Calculated properties

pristine Co(0001), ordered monolayer of the thiol C11H24S (R-SH → RS* + ½ H2, R = undecyl), 4.76 molecules per nm², 1 per cell
functional: BEEF-vdW on rev-vdW-DF2 geometries
remark: not checked against measurements; uncertain by about 0.2 μB
coating-induced spin moment change of the ferromagnetic slab: -0.5 μB per molecule

pristine Ni(111), ordered monolayer of the thiol C4H10S (R-SH → RS* + ½ H2, R = butyl), 4.81 molecules per nm², 1 per cell
functional: optB88-vdW on rev-vdW-DF2 geometries
remark: not checked against measurements; uncertain by about 0.2 μB
coating-induced spin moment change of the ferromagnetic slab: -0.5 μB per molecule